Computed values

Cs3AgO (P63/mmc); HSE06; theoretical band gap 2.30 eV
TiZr2Si2 (P4/mbm), with the lattice vectors of TiTa2Si2; r²SCAN; resistivity from phonons at 300 K (in the basal plane) 35.69 μΩ cm; resistivity from phonons at 300 K (along c) 29.07 μΩ cm; electron-phonon coupling constant λ 0.419; electrons' mean free path at 300 K 3.868 nm
InBiO4 (Cmmm), +1.5% (001) biaxial strain; r²SCAN (remark: without LO-TO splitting); highest zone-center phonon frequency 657 cm-1
ordered Al0.5In0.5Sc (Pmmm), with the lattice vectors of MgSc2In; HSE06 (remark: without LO-TO splitting); highest zone-center phonon frequency 227 cm-1
TiAuGa (F-43m), -1.2% (001) biaxial strain; r²SCAN; energy relative to the unstrained cell 2.455 meV/atom; mean in-plane stress, positive in tension -1.676 GPa
BSeCl (Amm2), +1% uniaxial strain along [010]; LDA (remark: without LO-TO splitting); highest zone-center phonon frequency 990 cm-1
ScInN2 (P-4m2), +1.5% uniaxial strain along [001], other dimensions held; HSE06; theoretical smallest direct gap 2.828 eV
K3AlP2 (Ibam), +2.4% biaxial strain in the (001) plane, other dimensions held; HSE06; theoretical band gap 1.39 eV